Calculated properties

Sc4Pd3In (space group R-3m) / r²SCAN / computed E_gap: 0.00 eV
Ca2RhP (space group R3m) / HSE / computed E_gap: 0.00 eV
RuRhZnSb (space group F-43m) / HSE / computed E_gap: 0.00 eV
Cs3US4 (space group Cmmm) / HSE / computed E_gap: 2.18 eV
Eu3TaO6 (space group R-3) / HSE / computed E_gap: 0.00 eV
Cs3Ca2H7 (space group Cmmm) / r²SCAN+rVV10 / computed E_gap: 3.13 eV
CeOs4P12 (space group Im-3) / HSE / computed E_gap: 0.00 eV; vs measured: optical gap 0.3 eV (filled skutterudite, optical)
ordered TaW0.2Mo0.8 (space group P4/mmm) / r²SCAN / computed E_gap: 0.00 eV